First-principles data

Calculations on ZrCrCu₆ [Pmm2, #25] with DFT-PBE (remark: doubtful) yield a net magnetic moment of 0.40 μB/atom.
Calculations on GaP [R-3m] (-0.5% biaxial strain in the (11-20) plane) with DFT-PBEsol yield a hole mass (harmonic mean over directions) of 0.221 m_e, an energy relative to the unstrained cell of 0.579 meV/atom and a mean in-plane stress, positive in tension of -0.923 GPa. Measurements on unstrained GaP (phase not stated) find a hole mass of 0.6 m_e (4 K).